Simulation summary

formula & symmetry & case & theory & cell volume per atom [Å3/atom] \\
\hline
monoclinic Ta2RuCN2 & No. 6 & - & PET-OMAD-S (machine-learned potential) & 11.2 \\
monoclinic Cs2BaCaZnSe4 & No. 8 & biaxial ε_∥ = +2%, (010) plane & PBEsol & 36.0 \\
tetragonal Ni5SbTe2 & No. 139 & at 2 gigapascals & rVV10 & 17.2 \\
rhombohedral Cd3Hg2S3Se2 & No. 160 & - & Stillinger-Weber (force field) & 26.1 \\
Sc4NO3 & Pm-3m & - & AM05 & 10.9 \\
tetragonal Ni5SiAs & No. 123 & - & r2SCAN & 11.6 \\
monoclinic Ag2HgSiOTe3 & No. 8 & - & HSEsol+SOC & 27.5 \\
tetragonal Au2CuSbSe4 & No. 121 & - & BEEF-vdW & 27.1 \\
orthorhombic HfW2N & No. 65 & - & r2SCAN & 14.6 \\
tetragonal AgZn2InO4 & No. 121 & - & HISS & 13.6 \\
AgTi2As3 & P-4m2 & - & PET-OMat-S (machine-learned potential) & 17.6 \\
monoclinic In3AlNSb3 & No. 8 & - & PBEsol & 24.6 \\